Simulation summary

A (10-10)-oriented surface of Au2 Ca1 In1 (space group P63/mmc) (12.2 Å slab) was studied in optB88-vdW (remark: doubtful: it includes the strain energy of another functional's geometry), where its specific surface energy equals 1.11 J/m^2.